First-principles data

When the (11-20) surface of NiAgCu2 (space group R-3m) (6.6 Å film) is calculated with LDA (remark: doubtful: it includes the strain energy of another functional's geometry), the surface energy per unit area is 2.11 J/m².
We ran r²SCAN on the CrV (1 1 1) surface (space group Fd$\bar{3}$m) (t$_{film}$ = 10.0 Å) and found that its surface energy per unit area is 3.51 J/m².
We ran PET-OMat-S (machine-learned potential) on the Hf$_{3}$Pd$_{2}$Ru (1 1 0) surface (space group P4/mmm) (t$_{film}$ = 4.5 Å) and found that its surface energy per unit area is 1.42 J/m².
We ran SevenNet-0 (machine-learned potential) on the Ba$_{2}$BiCa$_{2}$SSb (1 0 0) surface (space group I4mm) (t$_{film}$ = 10.4 Å) and found that its surface energy per unit area is 0.34 J/m².